Q: What does r2SCAN+rVV10 give for Ba6AsP2S (P21/c)?
A: The mean Bader charge (Ba) is 1.21 e, the mean Bader charge (As) is -1.87 e, the mean Bader charge (P) is -1.94 e and the mean Bader charge (S) is -1.51 e.

Q: What does r2SCAN meta-GGA give for C3 Hf4 N2 Sc1 (R-3m)?
A: The mean Bader charge (Sc) is 1.86 e, the mean Bader charge (Hf) is 2.09 e, the mean Bader charge (C) is -2.13 e and the mean Bader charge (N) is -1.91 e.